compound  space group  case  method  remark  energy relative to the Cm order with 52% unlike pairs [meV/atom]
Ga₇P₄Sb₃  Cm  ordered Cm structure with 57% unlike-atom pairs  PBE+D4  doubtful: it includes the strain energy of another functional's geometry  -7.646